First-principles data

Q: What does r2SCAN give for P(O) (site 2 of 2) in MnLi₂TeO₆ (space group R3, no. 146) (x_P = 8.33%) (remark: doubtful)?
A: The total spin magnetic moment of the cell is 6.947 μ_B.

Task: estimate the LDA (VWN) result for Mn(Ni) (site 1 of 4) in Ni₇Pt₃Fe₄ (space group P4/mmm, no. 123) (x_Mn = 14.3%).
Answer: electronic density of states near the Fermi level (within about 0.4 eV) 1.192 states/eV per atom, near-E_F spin polarization -19.98 %, total spin magnetic moment of the cell 15.88 μ_B and largest local magnetic moment (spin contribution) 2.639 μ_B

Q: What does HSEsol give for the (001) surface of Y2PdGe (space group P21/m) (14.5 Å film) (remark: doubtful: it includes the strain energy of another functional's geometry)?
A: The surface energy is 1.39 J/m2.

Q: What does r2SCAN give for the NiPt₂Ti₃Ge₃ (11-20) surface (space group P3m1, no. 156) (film thickness 6.2 Å)?
A: The calculated E_g is 0.00 eV.

Q: What does AM05 give for Mo₄W₂Ta (space group I4mm, no. 107)?
A: The electronic density of states near the Fermi level (within about 0.4 eV) is 0.479 states/eV per atom.

Q: What does LDA give for Al₆Ni₂CoRu₃ (space group Amm2, no. 38) (remark: doubtful)?
A: The electronic density of states near the Fermi level (within about 0.4 eV) is 0.468 states/eV per atom.

Task: estimate the r²SCAN+rVV10 result for a 2D sheet of Mo₂STe₃ (space group C2/m, no. 12) (N = 2 layers).
Answer: cleavage energy 0.40 J/m2

Task: estimate the AM05 result for In substituting for Pb in Cs2PbTe2 (space group C2/c) (1 in 6).
Answer: total spin magnetic moment of the cell 1 μ_B and largest local magnetic moment (spin contribution) 0.188 μ_B

Task: estimate the rMS-RPBEl result for a neutral Sb vacancy in In4As3Sb (space group I-42m) (32-atom cell, from the pure elements) (remark: doubtful: it includes the strain energy of another functional's geometry).
Answer: formation enthalpy 2.19 eV

Q: What does r2SCAN give for Pd substituting for Y (15-fold site) in Y5Si3 (space group P63/mcm) (1 in 20)?
A: The electronic density of states near the Fermi level (within about 0.4 eV) is 0.577 states/eV per atom.

Task: estimate the r²SCAN+D3(BJ)-ATM result for LiLuTe2 (space group P-3m1).
Answer: ΔH_f -1.48 eV atom⁻¹

Task: estimate the PBEsol result for V₂Zr₃HfN₆ (space group P-1, no. 2) (remark: doubtful: it relaxed to a cell whose proportions differ from the given one's by over 8%).
Answer: electronic density of states near the Fermi level (within about 0.4 eV) 0.479 states/eV per atom

Q: What does r2SCAN give for Nb(Al) in D019 trititanium aluminide (1/6 substitution)?
A: The a-axis length is 5.776 angstrom, the lattice parameter c is 4.647 angstrom, the doped-site bond distance d_avg, averaged over the 12 nearest neighbours is 2.879 angstrom and the relative change in volume per atom is 1.341 %.

Task: estimate the HSE06 result for the AlPdMg₂ (0001) surface (space group P6₃/mmc, no. 194) (film thickness 4.3 Å).
Answer: electronic density of states near the Fermi level (within about 0.2 eV) 0.228 states/eV per atom

Task: estimate the PBEsol result for the In₆CuSb₂ (10-10) surface (space group P-62m, no. 189) (film thickness 6.8 Å).
Answer: surface energy 0.41 J/m2

Task: estimate the PBEsol result for FeKS₃ (space group R-3m, no. 166).
Answer: elastic stiffness constant C44 8.40 GPa, Γ-point frequency of the computational cell's topmost phonon branch 432.2 cm⁻¹, Hill-averaged Poisson ratio 0.316, longitudinal wave speed c_L in a polycrystal 4.159 km s⁻¹, polycrystalline transverse sound velocity 2.156 km s⁻¹ and Θ_D (elastic) 261.3 K

Q: What does HSE06 give for the Hg₂Cd₂MgS₅ (1 0 0) surface (space group Imm2, no. 44) (film thickness 8.2 Å)?
A: The calculated E_g is 2.13 eV.

Task: estimate the PBEsol result for Zn(In) (site 2 of 3) in In₅Hf₆Sb (space group Cmmm, no. 65) (1/15 substitution).
Answer: electronic density of states near the Fermi level (within about 0.4 eV) 0.634 states/eV per atom

Q: What does PBEsol give for the (11-20) surface of La6NbO12 (space group R-3) (10.2 Å film)?
A: The electronic density of states near the Fermi level (within about 0.2 eV) is 0.850 states/eV per atom.

Task: estimate the PBEsol result for the Ag₂Te₂Se (1 0 0) surface (space group C2/m, no. 12) (film thickness 13.8 Å).
Answer: average distance from each atom to its closest neighbor 2.652 angstrom, film thickness measured between the outermost atomic centers 11.51 angstrom and smallest interatomic separation 2.536 angstrom

Task: estimate the PBEsol result for the Pd₂MgAs (0 0 1) surface (space group Pnma, no. 62) (film thickness 11.2 Å).
Answer: surface energy 1.09 J/m2

Task: estimate the SCAN+rVV10 result for the Sn₂Pd₆Sc (10-10) surface (space group P-62m, no. 189) (film thickness 19.4 Å).
Answer: calculated E_g 0.00 eV

Task: estimate the LDA result for I(S) in SnTaSSe₃ (space group P3m1, no. 156) (1/4 substitution) (remark: doubtful: it includes the strain energy of another functional's geometry).
Answer: ΔE_sub -0.27 eV

Task: estimate the r2SCAN result for ScNaGe₂O₆ (space group C2/c, no. 15).
Answer: ΔH_f -2.43 eV atom⁻¹

Task: estimate the PET-OMat-S (machine-learned potential) result for the (010) surface of Ni2AuAgSn4 (space group C2/m) (8.2 Å film).
Answer: surface energy 0.79 J/m2

Task: estimate the HSE06 result for Sb(Te) (site 3 of 5) in W₄Se₃Te₅ (space group P3m1, no. 156) (1/15 substitution) (remark: doubtful).
Answer: calculated max. energy gap near E_F 0.925 eV, total spin magnetic moment of the cell 0.500 μ_B and largest local magnetic moment (spin contribution) 0.107 μ_B

Q: What does PBEsol give for Au₄Fe (space group I4/mmm, no. 139)?
A: The softest optical mode frequency at q = 0 (negative if unstable) is 48.23 cm⁻¹.

Task: estimate the HISS+SOC result for the (100) surface of Au2SnBi (space group Pmmn) (11.0 Å film).
Answer: calculated E_g 0.00 eV

Q: What does PBEsol give for the AlCa₂Si (0 1 0) surface (space group Amm2, no. 38) (film thickness 6.6 Å)?
A: The electronic density of states near the Fermi level (within about 0.2 eV) is 0.687 states/eV per atom.

Q: What does PBEsol give for the (010) surface of In2Ga2P3As (space group Cm) (10.1 Å film)?
A: The valence band maximum below the vacuum level is 5.24 eV.

Task: estimate the HSE06 result for neutral Va(Co) in Co₃Si (space group Pm-3m, no. 221) (32-atom simulation cell).
Answer: electronic density of states near the Fermi level (within about 0.4 eV) 0.230 states/eV per atom, near-E_F spin polarization 7.24 %, total spin magnetic moment of the cell 38.72 μ_B and largest local magnetic moment (spin contribution) 1.822 μ_B

Task: estimate the HSE06 result for In3NAsSb (space group Cm).
Answer: volume 25.7 Å³ per atom